Computed values

We ran a fit to the RPA's screening (on r2SCAN's bands) on Hg3Te2Br2 in I213 and found that its inverse range of the screening is 1.18 Å⁻¹.
We ran r2SCAN meta-GGA on Ba₈Ti₃Ta₄O₂₄(0001) surface in P-3m1 and found that its surface energy is 0.71 J/m2.
When NiB(20-21) surface in P6₃/mmc (ISPIN = 1) is calculated with DFT (PBEsol) (remark: perhaps lowered by a distortion), the surface energy is 0.81 J/m2.
When the (010) surface of Na3LiMo6Se8 in P-1 is calculated with r2SCAN meta-GGA, the surface energy is 0.40 J/m2.
We ran band alignment in G0W0 (on r2SCAN's bands) on HgBeO₂(001) surface in P-1 and found that its ionisation energy by G0W0 is 7.72 eV and its electron affinity by G0W0 at the most stable face is 5.06 eV.
When PdPt₂Cu₃Ag₁₂Au₁₈ in P-3m1 is calculated with r2SCAN meta-GGA, the formation energy is -0.02 eV/atom.
We ran r2SCAN meta-GGA on Ac5Si3 in P63/mcm and found that its formation energy is -0.52 eV/atom.
We ran r2SCAN+rVV10 on Ca₂ZnTiO₅ in Pnma and found that its bulk modulus is 149 GPa.
When Sn₉Sb₆OSe₂(132) surface in Cm is calculated with r2SCAN meta-GGA, the surface energy is 0.33 J/m2.
When Al₃C(10-11) surface in R-3m is calculated with r2SCAN+rVV10, the work function is 3.88 eV.
When RbTaO₃ in R3m is calculated with HSE06 hybrid DFT, the computed band gap is 3.89 eV.
When YTi₄₈Si₁₅ in P-6m2 is calculated with a learned potential, on a structure that the potential relaxed and DFT didn't, the volume by a learned potential, on a structure that it relaxed and DFT didn't is 15.79 Å³ per atom, the formation energy by a learned potential, on a structure that it relaxed and DFT didn't is -0.349 eV per atom and the energy above rivals by a learned potential, on a structure that it relaxed and DFT didn't is 109 meV per atom.
When RbLi₁₁TaSb₃S₁₆ in P2₁ is calculated with r2SCAN+rVV10, the computed band gap is 2.56 eV.
We ran r2SCAN meta-GGA on Ag2MgO4 in I41/a and found that its depth of the self-trapped hole's level is 0.85 eV and its hole self-trapping energy is 0.42 eV.
When ZrZn3 in P63/mmc is calculated with r2SCAN meta-GGA, the density is 7.45 g/cm³, the energy above competing phases is -4 meV/atom, the cohesive energy is 2.85 eV/atom and the states at Fermi level is 0.42 per eV per atom.
When Hf₂NF₂ in P-3m1 is calculated with r2SCAN+rVV10, the volume is 12.4 Å³/atom.
When LiCdZn₇GaSe₈S₂ in P2/m is calculated with HSE06 hybrid DFT, the computed least direct gap is 1.97 eV.
We ran r2SCAN meta-GGA on the (0001) surface of V4Au2C2N in P-3m1 and found that its work function is 4.50 eV.
We ran r2SCAN+U on CoRhO₃ in R3c and found that its density is 6.88 g/cm³, its energy above competing phases is 84 meV/atom and its states at Fermi level is 0.32 per eV per atom.
When WNi₉Zn₂ in I4/mmm is calculated with r2SCAN meta-GGA, the volume is 11.3 Å³/atom.
We ran r2SCAN meta-GGA on Y3MnSi5 in P-62m and found that its magnetic moment is 0.32 μB/atom.
We ran r2SCAN+U on Na₄Mn₁₁O₂₄ in C2/m and found that its formation energy is -1.88 eV/atom.
When Ag at an interstitial site in PbCd₁₄Te₁₆ in P-42m is calculated with r2SCAN+rVV10, the volume that one added Ag atom takes up is 7.3 Å³ and the change of the cell's net moment with one Ag atom added is 0.00 μB.
When ordered CaHf₀.₅Zr₀.₅O₃ in P2₁/c is calculated with r2SCAN meta-GGA, the volume is 12.8 Å³/atom.
We ran r2SCAN meta-GGA on Ga₂₇As₂₆N in P1 and found that its binding energy of a hydrogen-like donor is 3.7 meV, its orbital radius of a hydrogen-like donor is 138.5 Å and its static permittivity that screens a point charge is 14.1.
We ran r2SCAN meta-GGA on VW4Pb in P4/nmm and found that its density is 15.29 g/cm³, its cohesive energy is 6.48 eV/atom and its states at Fermi level is 0.402 per eV per atom.
When Y₅Cu₄Sb₃ in P-3m1 is calculated with r2SCAN meta-GGA, the magnetic moment is 0.00 μB/atom.
When Li3Ta6W2Ir8Al5Sn3 in R3m is calculated with r2SCAN meta-GGA, the shear modulus is 95 GPa and the Young's modulus is 247 GPa.
When RuOF2 in C2/c is calculated with r2SCAN, with faces that a learned potential relaxed and DFT didn't, the formation energy of a 5 nm particle, from slabs that a learned potential relaxed and DFT didn't is -1.543 eV per atom.
When Ce₂ZrO₆ in C2/c is calculated with r2SCAN meta-GGA, the density is 6.80 g/cm³ and the cohesive energy is 7.08 eV/atom.
We ran r2SCAN meta-GGA on Hf₃AlC₂ in R-3m and found that its computed band gap is 0.00 eV.
When Ca₃AgO in Pm-3m is calculated with r2SCAN meta-GGA, the formation energy is -1.35 eV/atom.